formula & case & functional & remark & O 1s CLBE shift referenced to the O bonded to C in the free Hhfac molecule [eV] & initial-state part of the O 1s shift (relative to O bonded to C in gaseous Hhfac) [eV] & final-state (screening) contribution to the O 1s core-level binding-energy shift relative to O bonded to C in gaseous Hhfac [eV] \\
\hline
GaN(0001) with 0.75 ML OH and 0.25 ML H₂O together capping every top Ga atom & O atom (in C5HF6O2, which has no bond to the surface; bonded to C; accepting 2 H bonds from O; one of 2 alike) of reacted hexafluoroacetylacetone (enol) (split into C5HF6O2 (with no bond to the surface) and H (on O)), coverage 0.95 × 10¹⁴ cm⁻² & r²SCAN ΔSCF on r²SCAN+rVV10 geometries & not checked against measurements; the slab has an unscreened polarization field; the surface is metastable, as it has a lower form; other products may be lower & -2.46 & -1.19 & -1.27 \\